DFT results

Formula	Space group	Case	Method	ΔE vs. competing-phase mixture (PBEsol) [meV per atom]
Hf4TaN4	I4/m, #87	compare: mixture	PBEsol against the same mixture relaxed again	47
Co3In2O8	C2/m, #12	compare: mixture	PBEsol against the same mixture relaxed again	18
Ta4MoC4	I4/m, #87	compare: mixture	PBEsol against the same mixture relaxed again	-8
Ti2Rh5Al	Pbam, #55	compare: mixture	PBEsol against the same mixture relaxed again	-39
La3SiN	Pnma	compare: mixture	PBEsol against the same mixture relaxed again	26
Mg3PdCu	Cmcm, #63	compare: mixture	PBEsol against the same mixture relaxed again	45
BaMg6Ge2	P4/mmm, #123	compare: mixture	PBEsol against the same mixture relaxed again	28
HfTa3Si2	Fmm2	compare: mixture	PBEsol against the same mixture relaxed again	28
Cu2GeTe3	Imm2	compare: mixture	PBEsol against the same mixture relaxed again	17
Zr2AlC MAX phase	-	compare: mixture	PBEsol against the same mixture relaxed again	22
ZrIrZn	Cmcm, #63	compare: mixture	PBEsol against the same mixture relaxed again	-107
mullite-type Bi2Fe4O9	-	compare: mixture	PBEsol against the same mixture relaxed again	15
Heusler Au2ZrIn	Fm-3m, #225	compare: mixture	PBEsol against the same mixture relaxed again	10
Zr3Cd3O	Fd-3m, #227	compare: mixture	PBEsol against the same mixture relaxed again	33
La2Rh2In	C2/c, #15	compare: mixture	PBEsol against the same mixture relaxed again	18
Bi5Ir2O12	C2/m, #12	compare: mixture	PBEsol against the same mixture relaxed again	26
Y8CN3	R-3m, #166	compare: mixture	PBEsol against the same mixture relaxed again	18
BaPd2P4	I4/mmm, #139	compare: mixture	PBEsol against the same mixture relaxed again	0.0
CaPd2As2	I4/mmm, #139	compare: mixture	PBEsol against the same mixture relaxed again	8
La3Ni4Si4	Immm, #71	compare: mixture	PBEsol against the same mixture relaxed again	6
A15 Nb3Ga	-	compare: mixture	PBEsol against the same mixture relaxed again	44
LaMgSn2	I-42m, #121	compare: mixture	PBEsol against the same mixture relaxed again	-24
CaPdSi	P2_1/c, #14	compare: mixture	PBEsol against the same mixture relaxed again	2
V5P3N	P63/mcm	compare: mixture	PBEsol against the same mixture relaxed again	47
HfNb5C4	C2/m, #12	compare: mixture	PBEsol against the same mixture relaxed again	60
FeCuAl	P4/nmm, #129	compare: mixture	PBEsol against the same mixture relaxed again	13
LaSn2	Cmmm, #65	compare: mixture	PBEsol against the same mixture relaxed again	15
HfCuSi2	P4/nmm, #129	compare: mixture	PBEsol against the same mixture relaxed again	-13